Calculated properties

Compound, Symmetry, Case, Theory, Result
BaYAuTe3, Cmcm, -, r²SCAN, calculated energy band gap 0.92 eV
lithium tin antimonide (LiSnSb), #216, "wavelength: 250, thickness: 10", PBEsol, lowest of the three principal plasma energies 2.11 eV; ratio of the two largest principal plasma energies (smaller/larger) 1; width of the transparency window above the lowest plasmon 0.00 eV; reflectivity R(λ = 250 nm) 39 %; negative of the ratio of the real to the imaginary part of the permittivity at 250 nm 0.00; L* colour parameter 96
barium platinum phosphide (BaPt2P4), #139, -, r²SCAN, ΔEf -0.79 eV atom⁻¹
bismuth tantalate, #2, -, r²SCAN, rigidity modulus 59 GPa; modulus of elasticity 148 GPa
D023 hafnium trialuminide, -, -, r²SCAN, electron–phonon coupling constant times mean square phonon energy in r2SCAN 176 meV²; logarithmic average phonon frequency ω_log 23.0 meV
Rb2SnBr4, Cmce, -, r2SCAN+rVV10, "electron density-of-states effective mass 0.70 m0; electron effective mass in the lightest direction 0.19 m0; largest principal value of the conduction-band effective mass tensor 13.98 m0; energy of the next band above the CBM at the same k-point, relative to the CBM 0.34 eV; valence-band DOS effective mass 0.76 m0; effective hole mass mh* along the direction of smallest mass 0.14 m0"
lead tin fluoride (Pb2SnF6), #13, -, r2SCAN+rVV10, mass per unit volume 7.28 g/cm^3; ΔE vs. competing phases -2 meV/atom; energy of cohesion 4.22 eV atom⁻¹
lanthanum nickel bromide (La2Ni2Br), #40, -, PBEsol, volume 23.6 A^3/atom